Calculated properties

transition-state theory on ωB97M-V//r²SCAN+rVV10 run on non-crystalline HfO2 with 6.7 surface OH groups per square nanometer, tetrakis(dimethylamido)hafnium adsorbed on a full inhibitor layer of p-toluidine (bound by toluidine + OH* → C7H8N* + H2O; 4.2 per nm²), less one molecule per cell,, surface cell area 1.19 nm² (remark: not checked against measurements; one patch of a glass that a learned potential made; with estimated vibrations) finished: Arrhenius activation energy for molecular desorption (250 °C) = 1.01 eV, log10[k_des,mol (s⁻¹)] at 150 °C = 7.1, log10[k_des,mol (s⁻¹)] at 250 °C = 9.4, log10[k_des,mol (s⁻¹)] at 350 °C = 10.9
transition-state theory on rev-vdW-DF2//r²SCAN+rVV10 run on W(110) (clean surface), (cyclopentadienyl)tris(dimethylamido)hafnium adsorbed on a full inhibitor layer of aniline (bound by aniline → C6H6N* + ½ H2; 2.7 per nm²), less one molecule per cell,, surface cell area 1.48 nm² (remark: not checked against measurements; its electronic state is in doubt; with estimated vibrations) finished: Arrhenius activation energy for molecular desorption (250 °C) = 0.90 eV, log10[k_des,mol (s⁻¹)] at 150 °C = 8.4, log10[k_des,mol (s⁻¹)] at 250 °C = 10.4, log10[k_des,mol (s⁻¹)] at 350 °C = 11.8
transition-state theory on ωB97M-V//r²SCAN+rVV10 run on methylated a-SiO2 (SiOCH model) with 2.8 Si-CH3 and 1.4 OH per nm², Co(CO)3(NO) adsorbed on a full inhibitor layer of (dimethylamino)trimethylsilane (bound by SiMe3(NMe2) + H* → SiC3H9* + C2H7N; 0.7 per nm²), surface cell area 1.45 nm² (remark: not checked against measurements; its electronic state is in doubt; one patch of a glass that a learned potential made; the slab may have a lower form; with estimated vibrations) finished: Arrhenius activation energy for molecular desorption (250 °C) = 0.47 eV, log10[k_des,mol (s⁻¹)] at 150 °C = 11.1, log10[k_des,mol (s⁻¹)] at 250 °C = 12.2, log10[k_des,mol (s⁻¹)] at 350 °C = 12.9
transition-state theory on optB88-vdW//r²SCAN+rVV10 run on Mo(110) (clean surface), MoO2Cl2 adsorbed on a full inhibitor layer of butyltrihydroxysilane (bound by Si(nBu)(OH)3 → SiC4H11O3* + ½ H2; 5.2 per nm²), surface cell area 1.54 nm² (remark: not checked against measurements; the adsorbed precursor is ionized, so this holds only at about one per cell; the reference layer relaxed to a lower form; with estimated vibrations) finished: Arrhenius activation energy for molecular desorption (400 °C) = 0.85 eV, log10[k_des,mol (s⁻¹)] at 250 °C = 8.2, log10[k_des,mol (s⁻¹)] at 400 °C = 10.1, log10[k_des,mol (s⁻¹)] at 550 °C = 11.2
transition-state theory on r²SCAN+rVV10 run on Ru(0001) (clean surface), tricarbonyl(trimethylenemethane)ruthenium adsorbed on a full inhibitor layer of CF3C2H4SH (bound by CF3C2H4SH → C3H4SF3* + ½ H2; 5.7 per nm²), less one molecule per cell,, surface cell area 1.57 nm² (remark: not checked against measurements; the reference layer relaxed to a lower form; with estimated vibrations) finished: Arrhenius activation energy for molecular desorption (250 °C) = 0.58 eV, log10(A_des / s⁻¹) for molecular desorption at 250 °C = 17.6, log10[k_des,mol (s⁻¹)] at 150 °C = 10.6, log10[k_des,mol (s⁻¹)] at 250 °C = 11.9, log10[k_des,mol (s⁻¹)] at 350 °C = 12.8
transition-state theory on optB88-vdW//r²SCAN+rVV10 run on Cu(111) (clean surface), tricarbonyl(1,3-cyclohexadiene)ruthenium adsorbed on a full inhibitor layer of pyridine (bound by pyridine → C5H4N* + ½ H2; 4.7 per nm²), less one molecule per cell,, surface cell area 1.48 nm² (remark: not checked against measurements; with estimated vibrations) finished: Arrhenius activation energy for molecular desorption (250 °C) = 0.74 eV, log10[k_des,mol (s⁻¹)] at 150 °C = 9.2, log10[k_des,mol (s⁻¹)] at 250 °C = 10.9, log10[k_des,mol (s⁻¹)] at 350 °C = 12.1
transition-state theory on optB88-vdW//r²SCAN+rVV10 run on clean TiN (100) facet, bis(ethylcyclopentadienyl)ruthenium adsorbed on a full inhibitor layer of (dimethylamino)dimethyl(octyl)silane (bound by SiMe2(nOct)(NMe2) → SiC12H28N* + ½ H2; 1.1 per nm²), less one molecule per cell,, surface cell area 1.78 nm² (remark: not checked against measurements; its electronic state is in doubt; with estimated vibrations) finished: Arrhenius activation energy for molecular desorption (250 °C) = 1.30 eV, log10[k_des,mol (s⁻¹)] at 150 °C = 2.8, log10[k_des,mol (s⁻¹)] at 250 °C = 5.7, log10[k_des,mol (s⁻¹)] at 350 °C = 7.7
transition-state theory on HSE06-D3(BJ)//r²SCAN+rVV10 run on non-crystalline Al2O3 with 7.2 surface OH groups per square nanometer, trimethylindium adsorbed on a full inhibitor layer of (dimethylamino)trimethylsilane (bound by SiMe3(NMe2) + H* → SiC3H9* + C2H7N; 2.7 per nm²), surface cell area 1.11 nm² (remark: not checked against measurements; one patch of a glass that a learned potential made; the slab has a lower form; with estimated vibrations) finished: Arrhenius activation energy for molecular desorption (250 °C) = 0.65 eV, log10[k_des,mol (s⁻¹)] at 150 °C = 8.5, log10[k_des,mol (s⁻¹)] at 250 °C = 10.0, log10[k_des,mol (s⁻¹)] at 350 °C = 11.0